EAM (force field) predicts that FeCu in P4/mmm has an elastic constant C44 of 68.49 GPa, a Poisson's ratio (Hill average) of 0.372, a longitudinal speed of sound in a polycrystal of 4.505 km/s, a transverse speed of sound in a polycrystal of 2.031 km/s and an elastic Debye temperature of 298.0 K. DFT (PBEsol) gives GdCu2 in Imma (+3% biaxial strain in the (001) plane) a theoretical band gap of 0.00 eV. DFT-LDA gives chalcopyrite copper aluminium diselenide (-1.5% biaxial strain in the (100) plane) an electron effective mass of 0.12 electron masses. PET-OMAD-S (machine-learned potential) gives CsScS2 in P63/mmc a volume of 24.7 Å³ per atom. DFT (PBEsol) gives Mg2Cd3ZnO6 in P2/m (-1% uniaxial strain along [010]) an energy relative to the unstrained cell of 0.661 meV/atom and a uniaxial stress, positive in tension of -1.670 GPa. DFT-LDA predicts that Hf3Fe4Al in R-3m (remark: doubtful: it includes the strain energy of another functional's geometry) has a formation energy of -0.42 eV per atom. vdW-DF-cx gives VRu2Ga in P42/mmc (remark: doubtful) a density of states within about 0.4 eV of the Fermi level of 0.467 states/eV per atom. WC predicts that CoFeAs in F-43m has a density of states within about 0.2 eV of the Fermi level of 1.214 states/eV per atom, a mean Fermi velocity of 2.673 10⁵ m/s, a spin polarisation near the Fermi level of -60.45 % and a largest spin moment on one atom of 1.143 μB.